Calculated properties

Calculations on CH3CH2CH2CH2* → CH3CH2CH2CH* + H* on Ru(10-15) with rev-vdW-DF2 yield a length of the breaking C-H bond in the transition state of 1.62 Å, an imaginary frequency of the transition state (magnitude, rigid slab) of 852 1/cm, a Bader charge on the adsorbate in the transition state (net) of -0.30 e and a ZPE correction to Ea,fwd of -0.10 eV. With rev-vdW-DF2, we obtain for CH3C(CH2)N* → CH3C(CH)N* + H* on Mo(111) a length of the breaking C-H bond in the transition state of 1.50 Å, an imaginary frequency of the transition state (magnitude, rigid slab) of 988 1/cm, a Bader charge on the adsorbate in the transition state (net) of -1.57 e and a ZPE correction to Ea,fwd of -0.12 eV. With rev-vdW-DF2, we obtain for the reaction Rh(acac)(cod)* → Rh(CH3C(O)CHC(CH2)O)(cod)* + H* on Rh(111) (acac: acetylacetonate, cod: 1,5-cyclooctadiene) a length of the breaking C-H bond in the transition state of 1.40 Å, an imaginary frequency of the transition state (magnitude, rigid slab) of 693 1/cm, a Bader charge on the adsorbate in the transition state (net) of -0.28 e and a ZPE correction to Ea,fwd of -0.15 eV.